SiH₂F_ads → SiHF_ads + H_ads on silicon-terminated Mo₅Si₃(110) by RPBE//rev-vdW-DF2 (remark: not checked against measurements) → reaction energy (each species adsorbed separately) -0.01 eV
neutral Cu atom interacting with a neutral Tc atom in vacuum, head-on impact, CM-frame energies, lowest electronic state obtained by scalar-relativistic PBE0 (remark: not checked against measurements) → distance of closest approach (at 1000 eV) 0.606 Å, distance of closest approach (at 3000 eV) 0.4308 Å
PH₃ adsorption complex on hydroxylated m-HfO₂(-111) (2.3 terminal OH/nm², 2.3 bridging OH/nm², 2.3 H₂O/nm²), non-dissociative adsorption, θ = 0.76 nm⁻² by HSE06-D3//r2SCAN+rVV10 (remark: not checked against measurements) → adsorption energy (negative if bound) -0.74 eV
amorphous SiO2 with 4.1 OH per nm², etch step (*O)SiF3 + HCOOH(g) → *OH + SiF3(OCHO)(g) (HCOOH breaking the last Si-O back bond; once the site has reacted with 2 HF), at the Si that starts bonded to F at 1.56, F at 1.57, F at 1.57 and O at 1.60 Å, whose 1.60 Å bond breaks, 1.45 nm² cell by r2SCAN+rVV10 (remark: one patch of a glass that a learned potential made; one site of one small amorphous model; the saddle covers only a later part of the step; the surface is metastable, as it has a lower form; so low a frequency is only rough) → lower bound on the transition state's imaginary frequency 45 cm-1
HfO₂:Sn (Pca2₁, Sn on 6.25% of cation sites), stress-free, single Hf₃₀Sn₂O₆₄ special quasirandom structure, collective polarization reversal through the nonpolar tetragonal intermediate by r2SCAN+rVV10 → volume per cation site (at the transition state) 33.30 Å³, computed band gap (at the transition state) 4.68 eV
splitting of chemisorbed N(CH₃)₂ into adsorbed CH₃NCH₂ and a hydrogen adatom on Si-terminated WSi₂(112) with the tetragonal structure by harmonic transition-state theory on r2SCAN+rVV10//rev-vdW-DF2 (remark: the same calculation in rev-vdW-DF2 missed its lab check on barriers; the surface itself rearranges) → log10 of the backward rate constant in s⁻¹ (300 °C, per site at unit coverages) 5.2
Al(NMe2)3 adsorbed on hydroxylated anatase TiO2(001), with 4.7 terminal OH per nm², coverage 0.78 per nm², reacted: AlC6H20N3 (with H2 from the surface, on O) by rev-vdW-DF2//r2SCAN+rVV10 (remark: not checked against measurements; the real surface's reconstruction is left out; counts from the monomer, though the vapour can be largely dimers; other products may be lower) → reactive adsorption energy from the gas (negative if exothermic) -3.27 eV
Si₀.₅Ge₀.₅(100)-(2×1), with one Cl on each dimer atom, etch step (*Si)SiCl3 + HCl(g) → *SiH + SiCl4(g) (HCl breaking the last Si-Si back bond; once the site has reacted with 2 HCl), cell area 1.22 nm² by transition-state theory on HSE06-D3(BJ)//r2SCAN+rVV10 (remark: r2SCAN+rVV10 missed its lab check on barriers; a higher saddle may lie on the way; a lower path may exist; includes the strain of a crowded layer; one random arrangement of the alloy) → log10 of the rate of crossing the barrier in s⁻¹ (from the gas at 1 Torr, per free site, 25 °C) -26.8, log10 of the rate of crossing the barrier in s⁻¹ (from the gas at 1 Torr, per free site, 250 °C) -14.1, log10 of the rate of crossing the barrier in s⁻¹ (from the gas at 1 Torr, per free site, 600 °C) -7.1, log10 of the rate constant of crossing the barrier in s⁻¹ (from the adsorbed state, 25 °C) -20.6, log10 of the rate constant of crossing the barrier in s⁻¹ (from the adsorbed state, 250 °C) -6.9
reaction Si(CH3)2(N(C(CH3)(NCH3))(CH3))* → Si(CH3)(N(C(CH3)(NCH3))(CH3))* + CH3* on Ru(0001) by r2SCAN+rVV10//rev-vdW-DF2 (remark: not checked against measurements) → reaction energy (each species adsorbed separately) -0.57 eV
HfO2/SiO2 on Si(001) (model 2), model's 9 O atoms bonded to four Hf in the amorphous HfO2 in a stack by PBEsol on HSE06 geometries (remark: atoms' shifts narrowly missed their lab check; one small model of the interface; includes this model's interface dipole) → mean initial-state O 1s binding-energy shift (relative to the mean line inside the amorphous SiO2 on the channel's upper face) -0.13 eV, lowest initial-state O 1s binding-energy shift (relative to the mean line inside the amorphous SiO2 on the channel's upper face) -0.52 eV, highest initial-state O 1s binding-energy shift (relative to the mean line inside the amorphous SiO2 on the channel's upper face) 0.29 eV
Si, Au–Sb complex (Au_{Si}–Sb_{Si}), total spin moment of 2 μB in the 0 charge state and 1 μB in the -1 charge state by HSE06 (remark: the spin is unsure) → mass-weighted displacement ΔQ between the charge states (0/-1) 2.84 amu^½ Å, largest displacement of an atom between the charge states (0/-1) 0.15 Å
rock salt ZrN in Fm-3m, no. 225, missing N atom (V_{N}) by PBEsol (remark: not checked against measurements) → isotropic principal value of the elastic dipole (positive if it expands the crystal) 0.5 eV